Computed values

Q: What does HSE06 give for an Al-on-Si substitution adjacent to a B-on-C substitution (Al_Si–B_C) in 4H-SiC (4H polytype, charge +1, spin 1/2, on the hexagonal site of Si and the quasi-cubic site of C, about Cs symmetry, nucleus: Si with 3 C at 1.86 to 1.90 Å and 1 B at 1.96 Å, 1.96 Å from the atom with the most spin, mean of 2 alike) (remark: this charge is never the stable one; probably depends on the cell's size; the isotropic part lacks core polarization)?
A: The principal ²⁹Si hyperfine value (smallest in size) is -2.22 MHz, the principal ²⁹Si hyperfine value (middle in size) is 20.7 MHz and the principal ²⁹Si hyperfine value (largest in size) is 21.7 MHz.

Q: What does HSE06 give for Pt on Si's site next to Zn on Si's site in diamond cubic Si in Fd-3m (charge -1, spin 1/2, about Cs symmetry, nucleus: Si with 1 Pt at 2.34 Å and 3 Si at 2.35 to 2.36 Å, 2.34 Å from the atom with the most spin) (remark: sensitive to the k-mesh; rough, as it's sensitive to the k-mesh; the isotropic part lacks core polarization)?
A: The principal ²⁹Si hyperfine value (smallest in size) is -78.7 MHz, the principal ²⁹Si hyperfine value (middle in size) is -79.9 MHz and the principal ²⁹Si hyperfine value (largest in size) is -145 MHz.

Task: estimate the HSE06 result for Os on Si's site in β-Si3N4 in P63/m (charge +2, spin 1, about Cs symmetry, nucleus: Si with 4 N at 1.71 to 1.80 Å, 3.26 Å from the atom with the most spin, mean of 2 alike) (remark: the ground state is unsure; the isotropic part lacks core polarization).
Answer: principal ²⁹Si hyperfine value (smallest in size) -3.82 MHz, principal ²⁹Si hyperfine value (middle in size) -3.98 MHz and principal ²⁹Si hyperfine value (largest in size) -7.39 MHz

Q: What does HSE06 give for a Ga-on-Si substitution adjacent to a Sn-on-Si substitution (Ga_Si–Sn_Si) in α-quartz SiO2 (charge 0, spin 1/2, about C1 symmetry, nucleus: Si with 4 O at 1.60 to 1.62 Å, 3.79 Å from the atom with the most spin) (remark: the isotropic part lacks core polarization)?
A: The principal ²⁹Si hyperfine value (smallest in size) is 2.38 MHz, the principal ²⁹Si hyperfine value (middle in size) is 3.35 MHz and the principal ²⁹Si hyperfine value (largest in size) is 3.65 MHz.

Q: What does HSE06 give for a vanadium interstitial in zinc-blende Si0.5Ge0.5 (an ordered alloy, charge 0, spin 1/2, about C3v symmetry, nucleus: Si with 4 Ge at 2.40 Å, 8.21 Å from the atom with the most spin, mean of 6 alike) (remark: the ground state is unsure; the isotropic part lacks core polarization)?
A: The principal ²⁹Si hyperfine value (smallest in size) is 6.29 MHz, the principal ²⁹Si hyperfine value (middle in size) is 6.44 MHz and the principal ²⁹Si hyperfine value (largest in size) is 6.87 MHz.